Formula; Symmetry; Case; Method; Lattice component of thermal conductivity (κ_l) [W/m·K]; Lattice contribution to thermal conductivity in the isotopically pure limit [W/m·K]; Lattice thermal conductivity including grain-boundary scattering (100 nm grains) [W/m·K]; Lattice contribution to the thermal diffusivity [mm²/s]; Constant-volume heat capacity [MJ/(m³ K)]; Heat-capacity-weighted anharmonic linewidth (% of frequency)
rhombohedral Ga4HgAs4S; R3m; at 300 K; r2SCAN; 6.1; 6.2; 4.5; 3.7; 1.66; 1.4